DFT results

GFN1-xTB (tight binding) predicts that trigonal SiC (space group P3m1) has a hole effective mass (harmonic mean over directions) of 0.922 m0. Experimentally, SiC (6H, P63mc) has a hole mass of 1 m_e (p-type, Hall measurements).
LDA (VWN) predicts that ZrSiC2 (space group P3m1) has a hole effective mass (harmonic mean over directions) of 0.357 m0.
rev-vdW-DF2 gives rock-salt CaTe a hole effective mass (harmonic mean over directions) of 0.317 m0.
PW91 predicts that ScGaPAs (space group P3m1) (remark: doubtful) has a hole effective mass (harmonic mean over directions) of 0.190 m0.